- BaBeO2 (Cmce): derived from diffusion Monte Carlo on cohesion (with LDA's fixed nodes) and from the RPA on formation and cohesion (on r²SCAN's orbitals) RPA underbinding in the cohesive energy 0.18 eV per atom
- Zn2AsI (I-42d), light: lamp, lifetime: 1, gap: HSE06, bands: semilocal, shift: -0.2: AMSET (on r²SCAN's bands) (remark: with an input set by hand) electron mobility in the cell 191.9 cm2/V·s, hole mobility in the cell 22.0 cm2/V·s
- NaCaSb (P4/nmm), (211) surface: r²SCAN surface energy per unit area 0.52 J m-2
- chalcopyrite LiInSe2 (I-42d): the Wannier-Mott model (on r²SCAN's masses and permittivity) (remark: by the Wannier-Mott model) calculated exciton binding energy included in the optical gap 0.08 eV